The (110) surface of CuMnHfSe4 (space group Imma) (ending in MnHfSe3.5 (out of MnHfSe4) over Cu and, on the other side, ending in 0.5 Se (out of MnHfSe4) over Cu) was studied in r2SCAN meta-GGA, where its averaged surface energy E_surf equals 0.59 J/m2 and its mean tensile surface stress averaged over in-plane directions equals 0.7 N/m.
Within r2SCAN meta-GGA, a (001) slab of ordered Ba1.5Ca0.5Zn (space group #99) (terminated by Ba over Zn and, on the other side, terminated by Ba over Zn, Ba and Ca) is found to have an averaged surface energy E_surf of 0.27 J/m2, an energy per unit area to cleave the crystal of 33.8 meV/Å^2 and a mean tensile surface stress averaged over in-plane directions of 0.3 N/m.
A (11-20) slab of Zr6FeTe2 (space group #189) (terminated by Zr over 2 Zr and, on the other side, terminated by Zr over 2 Zr and FeTe2) was studied in r2SCAN meta-GGA, where its averaged surface energy E_surf equals 1.32 J/m2 and its mean tensile surface stress averaged over in-plane directions equals 0.2 N/m.
Within r2SCAN meta-GGA, a (110) slab of Y12Ni6Pb (space group #204) (terminated by Pb over YNi and, on the other side, terminated by YNi over 2 Y) is found to have an averaged surface energy E_surf of 1.15 J/m2 and a mean tensile surface stress averaged over in-plane directions of 0.5 N/m.
A (010) slab of Bi2CuSnS5 (space group #36) (terminated by Bi over S and, on the other side, terminated by S over Bi) was studied in r2SCAN meta-GGA, where its averaged surface energy E_surf equals 0.28 J/m2 and its mean tensile surface stress averaged over in-plane directions equals -0.3 N/m.
A (0001) slab of LaYPt2Ga2 (space group #164) (terminated by PtGa over Y and, on the other side, terminated by La over PtGa) was studied in r2SCAN meta-GGA, where its averaged surface energy E_surf equals 1.16 J/m2 and its mean tensile surface stress averaged over in-plane directions equals 1.0 N/m.
Within r2SCAN+rVV10, a (101) slab of Sr2Sb (space group #139) (terminated by Sr over Sr and Sb and, on the other side, terminated by Sr over Sb) is found to have an averaged surface energy E_surf of 0.61 J/m2 and a mean tensile surface stress averaged over in-plane directions of 0.5 N/m.
The (10-11) surface of TiMoC2 (space group R-3m) (ending in half a plane of C over Mo and, on the other side, ending in half a plane of C over Ti) was studied in r2SCAN meta-GGA, where its averaged surface energy E_surf equals 2.53 J/m2 and its mean tensile surface stress averaged over in-plane directions equals 0.7 N/m.